Calculated properties

| crystal | space group | case | method | remark | ΔE relative to the P3̄m1 configuration [meV per atom] |
|---|---|---|---|---|---|
| GeSe₈Sn₃ | C2/m | - | HSE06+D3(BJ) | doubtful: it includes the strain energy of another functional's geometry | -0.053 |
| Mg₂O₃Zn | P6₃/mmc | - | SevenNet-l3i5 (machine-learned potential) | - | -1.608 |
| AlCHfNb | P6̄m2 | P6̄m2 ordered phase, 0% dissimilar pairs | PBE | doubtful | 4.017 |
| CaMgCl4 | C2/m | C2/m order with 67% unlike pairs | PBE+D3(BJ) | - | -15.16 |
| Mo₂N₃Ti | P6̄m2 | - | LDA | doubtful: it includes the strain energy of another functional's geometry | 19.69 |
| AlCTaZr | P6̄m2 | - | LDA | doubtful | -37.51 |
| MgO₂Zn | R3̄m | - | PBEsol | - | -3.267 |
| WMoTe4 | P3m1 | - | rev-vdW-DF2 | - | 0.005 |
| Ge₂Sc₂Te₅ | P3m1 | P3m1 ordered phase, 14% dissimilar pairs | PET-MAD-S 1.6 (machine-learned potential) | doubtful: it includes the strain energy of another functional's geometry | -5.961 |
| C₂TaZr | P3m1 | - | PW91 | doubtful: it includes the strain energy of another functional's geometry | -24.97 |